{"compound": "Ru2BC", "space_group": "No. 187", "system": "4:4 superlattice", "method": "GGA-PBEsol", "DOS within ~0.4 eV of EF [states/eV per atom]": 0.386}